{"formula": "PtCu3", "sg": "C2/m, no. 12", "xc": "PBEsol+SOC", "density of states within about 0.2 eV of the Fermi energy [states/eV per atom]": 0.391, "Fermi-surface average of v_F [10⁵ m/s]": 5.925}
{"formula": "In2GaNAs2", "sg": "P3m1", "case": "at 1.5 GPa", "xc": "r2SCAN", "density of states within about 0.2 eV of the Fermi energy [states/eV per atom]": 0.154}